* phosphosilicate glass with one P to eight Si (modelled as Si32P4O74), reaction P-O + HCl → P-Cl + H-O of one molecule with one P-O bond, at one 1.57 Å bond picked as typical, with the attacked P bonded to 4 O, and the leaving O to 1 P and 1 Si at an angle of 122° to the bond: r²SCAN+rVV10 (remark: the glass is a bond-switching model) theoretical band gap Eg at Γ of the pristine host (no molecule present) 5.85 eV, theoretical cell bandgap at the Γ point with the molecule adjacent, prior to reaction 5.84 eV, theoretical E_LUMO − E_HOMO at Γ for the TS cell 4.42 eV, theoretical Eg (supercell, Γ, product state) 5.59 eV
* glassy Zr₂Al₂O₇, reaction Al-O + HF → Al-F + H-O of one molecule with one Al-O bond, single site picked for low TS energy, d(Al–O) = 1.75 Å, attacked Al coordination 4 O, leaving O coordination 2 Al + 1 Zr, angles to the bond at that O = 108°, 112°: PBE0-D3(BJ) on r²SCAN+rVV10 geometries (remark: a learned potential made the glass; the molecule falls apart with no barrier; the attacked bond doesn't fully break) theoretical Eg (supercell, Γ, product state) 6.20 eV
* amorphous Si₄₆N₃₂C₂₆H₂₈ (SiCN:H, [H] = 21 at.%), reaction Si-C + HF → Si-F + H-C of one molecule with one Si-C bond, scission of a representative 1.91 Å bond, with 2 N and 2 C around the attacked silicon and 1 H and 3 Si around the leaving carbon, whose other bonds lie 97°, 112° and 127° from it: PBE0-D3(BJ) on r²SCAN+rVV10 geometries (remark: the glass is a bond-switching model; this glass's gap and easiest reactions may be those of defects) theoretical band gap Eg at Γ of the pristine host (no molecule present) 4.65 eV, theoretical cell bandgap at the Γ point with the molecule adjacent, prior to reaction 4.67 eV, theoretical E_LUMO − E_HOMO at Γ for the TS cell 4.51 eV, theoretical Eg (supercell, Γ, product state) 4.47 eV
* amorphous Si₃₆N₂₂C₂₈H₅₄ (SiCN:H, [H] = 39 at.%), reaction Si-N + CH3OH → Si-OCH3 + H-N of one molecule with one Si-N bond, at one 1.77 Å bond chosen for its low-energy transition state, attacked Si coordinated by 2 N and 2 C, leaving N by 1 H and 2 Si at 116° and 118° to that bond: PBE0-D3(BJ) on r²SCAN+rVV10 geometries (remark: the glass is a bond-switching model; the attacked bond doesn't fully break) theoretical E_LUMO − E_HOMO at Γ for the TS cell 5.55 eV, theoretical Eg (supercell, Γ, product state) 5.51 eV
* amorphous InGaZnO4, reaction Zn-O + HF → Zn-F + H-O of one molecule with one Zn-O bond, at one 1.97 Å bond picked as typical, with the attacked Zn bonded to 5 O, and the leaving O to 1 Ga, 1 Zn and 1 In at angles of 99° and 126° to the bond: PBE0-D3(BJ) on r²SCAN+rVV10 geometries (remark: a learned potential made the glass) theoretical band gap Eg at Γ of the pristine host (no molecule present) 3.24 eV
* glassy Ta₃N₅, reaction Ta-N + HF → Ta-F + H-N of one molecule with one Ta-N bond, for one 1.96 Å Ta–N bond chosen for its low-energy transition state, attacked Ta coordinated by 5 N, leaving N by 3 Ta, Ta–N–Ta angles 98° and 151° to that bond: PBE0-D3(BJ) on r²SCAN+rVV10 geometries (remark: a learned potential made the glass) theoretical band gap Eg at Γ of the pristine host (no molecule present) 3.05 eV
* glassy ZrO₂, reaction Zr-O + H2O → Zr-OH + H-O of one molecule with one Zr-O bond, one scissile bond of 1.99 Å selected for a low-lying transition state, with 6 O around the target Zr and 2 Zr around the leaving O, whose other bond is at 119° to it: PBE0-D3(BJ) on r²SCAN+rVV10 geometries (remark: a learned potential made the glass) theoretical band gap Eg at Γ of the pristine host (no molecule present) 6.01 eV, theoretical cell bandgap at the Γ point with the molecule adjacent, prior to reaction 5.80 eV
* glassy Al₂SiO₅, reaction Si-O + H2O → Si-OH + H-O of one molecule with one Si-O bond, at one 1.61 Å bond selected for low product energy, attacked Si coordinated by 4 O, leaving O by 1 Si and 1 Al, Si–O–Al angle 113°: PBE0-D3(BJ) on r²SCAN+rVV10 geometries (remark: a learned potential made the glass) theoretical band gap Eg at Γ of the pristine host (no molecule present) 6.62 eV, theoretical cell bandgap at the Γ point with the molecule adjacent, prior to reaction 6.63 eV, theoretical Eg (supercell, Γ, product state) 6.67 eV